Calculated properties

compound & space group & measured & theory & longitudinal wave speed c_L in a polycrystal [km s⁻¹] & aggregate shear-wave velocity V_S [km s⁻¹] & θ_D from elastic constants [K] \\
\hline
SiC & P3m1 & SiC (phase not stated): longitudinal speed of sound = 13.06 km/s, transverse speed of sound = 7640 m/s (ceramic, density 3.1 g/cm3, acoustic microscopy pulse echo), Debye temperature = 1200 K (298 K) & GFN1-xTB (tight binding) & 11.42 & 6.775 & 995.7 \\